Simulation summary

Q: What does HSE06 on r2SCAN geometries give for an O atom (bonded to 2 In and 1 Ga; 3.71 Å from the defect) at interstitial H (charge -1; as a hydroxyl; nearest metals In at 2.5 Å, In at 2.7 Å, Zn at 2.7 Å, In at 2.7 Å and In at 2.9 Å) in amorphous InGaZnO4 of low density (5.53 g/cm³) (remark: such values missed their lab check; a learned potential made the glass; metals trap two of the electrons, and in HSE06 such forms are almost never as stable as charge +1; includes a lasting rearrangement of the glass)?
A: The quadrupole coupling C_Q of ¹⁷O is 5.99 MHz.